Calculated properties

We ran DFT (r2SCAN) on Cs4HFBr2 (P2/m) (remark: doubtful) and found that its hole effective mass (harmonic mean over directions) is 2.461 mₑ. When Mg2AsPSe6 (R3) is calculated with rVV10 (remark: doubtful), the hole effective mass (harmonic mean over directions) is 0.979 mₑ. We ran DFT-PBEsol on K2SbBr5 (C2) and found that its hole effective mass (harmonic mean over directions) is 0.928 mₑ. We ran DFT (r2SCAN) on Pb6S2SeTe3 (C2/m) (remark: doubtful) and found that its hole effective mass (harmonic mean over directions) is 0.135 mₑ. When Be2AuGaSe4 (I-42m) is calculated with DFT-PBEsol, the hole effective mass (harmonic mean over directions) is 0.263 mₑ, the arithmetic mean of the Voigt and Reuss shear moduli is 31.42 GPa, the E_VRH is 82.46 GPa, the elastic tensor component C11 is 101.0 GPa and the elastic tensor component C12 is 56.44 GPa. When Na2TlAsSe4 (I-42m) is calculated with DFT (LDA) (remark: doubtful), the hole effective mass (harmonic mean over directions) is 0.794 mₑ. We ran DFT-PBEsol on KNaTiWN4 (I-4) and found that its hole effective mass (harmonic mean over directions) is 1.242 mₑ, its arithmetic mean of the Voigt and Reuss shear moduli is 30.07 GPa, its E_VRH is 77.13 GPa, its elastic tensor component C11 is 119.4 GPa, its elastic tensor component C12 is 31.80 GPa and its elastic tensor component C13 is 41.87 GPa. When LiHgBiF6 (P3) is calculated with DFT-PBEsol, the hole effective mass (harmonic mean over directions) is 1.830 mₑ, the arithmetic mean of the Voigt and Reuss shear moduli is 27.16 GPa, the E_VRH is 72.30 GPa, the elastic tensor component C11 is 95.09 GPa and the elastic tensor component C12 is 51.33 GPa.